Calculated properties

otherwise H-covered Si0.25Ge0.75(001)-2×1, band of the antisymmetric Si-H stretch of SiH3 bonded to Si (4 modes per cell) at the reacting site after the step Si2H6(g) → SiH3* + SiH3* (at the two atoms of one dimer (bare Si and bare Si)), 2.5 nm² cell | rev-vdW-DF2 (remark: the product may have lower forms) | harmonic wavenumber (intensity-weighted mean): 2140 cm-1
(101)-oriented alpha-cristobalite SiO<sub>2</sub> with 4.9 Q3 Si-OH surface sites per nm², band of the antisymmetric C-H stretch of CH3 bonded to N (the lower in wavenumber of 2 such; 3 modes per cell) at the reacting site after the step O-Hf(C5H5)(NMe2)2* → O-HfH(C5H5)(NMe2)* + MeN=CH2 (earlier: HfCp(NMe2)3 binds at O-H and loses NMe2 as HNMe2), A<sub>cell</sub> = 1.6 nm² | DFT (PBEsol) (remark: such values missed their lab check in r2SCAN+rVV10; the product may have lower forms) | harmonic wavenumber (intensity-weighted mean): 2947 cm-1
clean Si(001)-(2×1) surface, band of the Si-C stretch of CH3 bonded to Si (mixed with the wag of SiH2 bonded to C and Si; one mode per cell) at the reacting site after the step SiH3CH3(g) → SiH2CH3* + H* (at the two atoms of one dimer (bare Si and bare Si)), A<sub>cell</sub> = 2.4 nm² | rev-vdW-DF2 (remark: the product may have lower forms) | harmonic wavenumber: 688 cm-1
(OH + H)/Ge(100)-(2×1) with one pair on every dimer and all pairs oriented alike along the row, band of the Ge-O stretch of O bonded to Ge and Hf (mixed with the Hf-O stretch of O bonded to Ge and Hf; one mode per cell) at the reacting site after the step O-H* + Hf(NEtMe)4 → O-Hf(NEtMe)3* + HNEtMe, A<sub>cell</sub> = 1.3 nm² | r²SCAN+rVV10 (remark: the product may have lower forms) | harmonic wavenumber: 854 cm-1
sapphire (Al<sub>2</sub>O<sub>3</sub>), copper–carbon defect pair (Cu<sub>i</sub>–C<sub>O</sub>), charge -1, C1 symmetry, local vibrational mode: the 2nd highest of 2 | RPBE at r²SCAN's lattice (remark: its lab check passed, but had no case like this) | harmonic wavenumber: 928 cm-1
wurtzite GaN (P63mc), Li on Ga's site next to Si on Ga's site, charge -1, Cs symmetry, local vibrational mode: the 2nd highest of 5 found about its light atoms, mainly a stretch of N-Si | DFT (r2SCAN) (remark: further local modes may be missing; may lie within the host's longitudinal optical band) | harmonic wavenumber: 763 cm-1 | harmonic wavenumber (³⁰Si in place of ²⁸Si at the defect's Si): 760 cm-1 | harmonic wavenumber (¹⁵N in place of ¹⁴N at an N 1.79 Å from the defect's Si): 753 cm-1
m-HfO<sub>2</sub>, nitrogen–nitrogen defect pair (N<sub>i</sub>–N<sub>i</sub>), charge -1, Ci symmetry, local vibrational mode: the only one, mainly a stretch of N-N | PBEsol at r²SCAN's lattice (remark: its lab check passed, but had no case like this) | harmonic wavenumber: 1970 cm-1
zinc blende Si<sub>0.5</sub>Ge<sub>0.5</sub>, vacancy–boron defect pair (V<sub>Si</sub>–B<sub>Si</sub>), an ordered alloy, charge -1, Cs symmetry, local vibrational mode: the 3rd highest of 3, mainly a stretch of Ge-B | RPBE at r²SCAN's lattice (remark: another spin is lower in r2SCAN) | harmonic wavenumber (64-site cell, one k-point): 503 cm-1
4H-SiC(000-1) with bilayer steps and hydrogen termination, band of the Si-H stretch of SiH3 bonded to Si (3 modes per cell) at the reacting site after the step SiH2(g) + H* → SiH3* (at a surface Si atom at a step's edge; with very narrow terraces), A<sub>cell</sub> = 2.6 nm² | DFT (PBEsol) (remark: the product may have lower forms) | harmonic wavenumber (intensity-weighted mean): 2120 cm-1
β-Si3N4(0001) with 6.0 NH2 and 6.0 NH per nm², band of the rock of NH2 bonded to Si (4 modes per cell) at the reacting site before the step N-H* + Hf(MeCp)2Me(OMe) → N-Hf(MeCp)2(OMe)* + CH4, 1.5 nm² cell | rev-vdW-DF2 (remark: such values missed their lab check in r2SCAN+rVV10) | harmonic wavenumber (intensity-weighted mean): 857 cm-1
ordered Hf<sub>0.5</sub>Zr<sub>0.5</sub>O<sub>2</sub> (Pc), hydrogen–tantalum defect pair (H<sub>i</sub>–Ta<sub>Hf</sub>), polar orthorhombic phase, Hf and Zr in alternate (001) planes, charge -2, C1 symmetry, local vibrational mode: the 2nd highest of 3 | DFT (r2SCAN) | harmonic wavenumber: 1347 cm-1 | harmonic wavenumber (D in place of the defect's H): 976 cm-1
gaseous GaFCl2⁻, doublet, anion of: dichlorofluorogallium | ωB97X-D3(BJ) | harmonic wavenumber (mode 1 of 6 in ascending order): 106 cm-1 | harmonic wavenumber (mode 2 of 6 in ascending order): 151 cm-1 | harmonic wavenumber (mode 3 of 6 in ascending order): 172 cm-1 | harmonic wavenumber (mode 4 of 6 in ascending order): 323 cm-1 | harmonic wavenumber (mode 5 of 6 in ascending order): 332 cm-1 | harmonic wavenumber (mode 6 of 6 in ascending order): 572 cm-1
molybdenite (MoS<sub>2</sub>) (P6<sub>3</sub>/mmc), hydrogen–niobium defect pair (H<sub>i</sub>–Nb<sub>Mo</sub>), 2H polytype, at the measured lattice, charge 0, Cs symmetry, local vibrational mode: the 2nd highest of 3, a bend or wag of H across its bond to S | DFT (r2SCAN) (remark: the structure may be metastable in r2SCAN) | harmonic wavenumber: 543 cm-1 | harmonic wavenumber (³⁴S in place of ³²S at an S 1.36 Å from the defect's H): 540 cm-1
InGaZnO<sub>4</sub> (P2/m), interstitial nitrogen atom, Ga and Zn ordered in rows, charge +2, C1 symmetry, local vibrational mode: the 3rd highest of 3 found about its light atoms, mostly of atoms other than the defect's N | HSE06 at r²SCAN's lattice (remark: its lab check passed, but had no case like this; further local modes may be missing) | harmonic wavenumber: 787 cm-1